trigonal Sn2GeSi (P3m1), -0.75% biaxial strain in the (0001) plane by LDA → lowest q = 0 optical phonon frequency ν_opt (minus sign if imaginary) 44.45 cm⁻¹
hexagonal-diamond Ge (P63/mmc), +3% shear strain between [1-100] and [0001] by r2SCAN → lowest q = 0 optical phonon frequency ν_opt (minus sign if imaginary) 52.03 cm⁻¹
tetragonal BaO (P4/nmm) by PBE → lowest q = 0 optical phonon frequency ν_opt (minus sign if imaginary) 114.5 cm⁻¹, orientationally averaged electronic relative permittivity εr,∞ 4.505, long-wavelength index of refraction (isotropic average) 2.122, extraordinary minus ordinary refractive index -0.189 [experimental value: BaO (Fm-3m): electronic permittivity 4 (square of refractive index), refractive index 1.98 (at 589.3 nm, 293 K)]
hexagonal W2MoN3 (P-6m2) by PBEsol → lowest q = 0 optical phonon frequency ν_opt (minus sign if imaginary) 84.58 cm⁻¹
B1 ZnO, +2% biaxial strain in the (111) plane by PBE → lowest q = 0 optical phonon frequency ν_opt (minus sign if imaginary) 179.6 cm⁻¹, orientationally averaged electronic relative permittivity εr,∞ 5.711 [experimental value: unstrained ZnO (P63mc): electronic permittivity 3.7 (optical frequencies)]
tetragonal BaTiO3 (P4mm), +3% biaxial strain in the (110) plane, other dimensions held by rigid-ion Morse (force field) (remark: doubtful) → lowest q = 0 optical phonon frequency ν_opt (minus sign if imaginary) 165.4 cm⁻¹
3R-AgCrO2 by SevenNet-l3i5 (machine-learned potential) → lowest q = 0 optical phonon frequency ν_opt (minus sign if imaginary) 87.93 cm⁻¹
tetragonal Fe2Pt3Ni3 (P-4m2) by PET-OMat-S (machine-learned potential) → lowest q = 0 optical phonon frequency ν_opt (minus sign if imaginary) 87.10 cm⁻¹